{"compound": "PbGeSi3", "space_group": "R3m, #160", "system": "in the SnGeSi3 lattice", "method": "r2SCAN meta-GGA", "average nearest-neighbor distance ⟨d_NN⟩ [angstrom]": 2.402, "Pb-site bond length averaged over the 4 nearest neighbours [angstrom]": 2.589}
{"compound": "CuPd2Zn", "space_group": "Fm-3m, #225", "system": "-0.8% equibiaxial strain in (110)", "method": "r2SCAN meta-GGA", "theoretical density [g cm⁻³]": 10.60, "average nearest-neighbor distance ⟨d_NN⟩ [angstrom]": 2.577, "smallest first-neighbour distance of copper [angstrom]": 2.578, "first-shell Cu bond distance (max.) [angstrom]": 2.603, "lattice strain Δd/d_0 of the (110) planes [%]": 0.683}
{"compound": "GaAlAsBi", "space_group": "P3m1", "system": "on the lattice of GaAlAsSb", "method": "TPSS", "theoretical VBM–CBM gap [eV]": 0.00}
{"compound": "KCsO2Cl", "space_group": "Cm, #8", "method": "r2SCAN meta-GGA", "theoretical VBM–CBM gap [eV]": 0.00}